Calculated properties

1. tetragonal InAgCa (I4/mmm): HSE density of states within about 0.2 eV of the Fermi level 0.324 states/eV per atom
2. orthorhombic TiHf₃N₄ (Pmmm): BLYP density of states within about 0.2 eV of the Fermi level 0.379 states/eV per atom
3. Pb2GeSSe5 (P3m1), on the lattice of Sn2GeSSe5: DFT-LDA density of states within about 0.2 eV of the Fermi level 0.590 states/eV per atom
4. TiMo2Ru (F-43m), at 9 GPa: r²SCAN (remark: doubtful) density of states within about 0.2 eV of the Fermi level 0.482 states/eV per atom
5. hexagonal Au₃CaB (P6̄m2): OFR2 density of states within about 0.2 eV of the Fermi level 0.367 states/eV per atom
6. trigonal V₂Ta₄C₃ (P3m1), in the unit cell of Ta₄Nb₂C₃: GGA-PBEsol density of states within about 0.2 eV of the Fermi level 0.367 states/eV per atom
7. tetragonal In₂Hf (P4/mmm): LDA (VWN) density of states within about 0.2 eV of the Fermi level 0.697 states/eV per atom, mean Fermi velocity 5.185 10⁵ m/s
8. 3R-TaSe2 (R3m): BEEF-vdW density of states within about 0.2 eV of the Fermi level 0.834 states/eV per atom, mean Fermi velocity 2.493 10⁵ m/s
9. MoZn8 (I4/mmm), on the lattice of MoPd8: GGA-PBEsol density of states within about 0.2 eV of the Fermi level 0.475 states/eV per atom
10. orthorhombic InAgS₂ (Pmn2₁): r2SCAN-L density of states within about 0.2 eV of the Fermi level 0.051 states/eV per atom
11. tetragonal BiCu₂LiS₄ (I4̄2m), biaxial ε_∥ = +1.5%, (001) plane: r2SCAN+SOC density of states within about 0.2 eV of the Fermi level 0.411 states/eV per atom, energy relative to the unstrained cell 1.275 meV/atom, mean in-plane stress, positive in tension 0.759 GPa
12. trigonal Zr₃S₄Te₂ (P3̄m1), 1.5 GPa: LDA+SOC density of states within about 0.2 eV of the Fermi level 0.272 states/eV per atom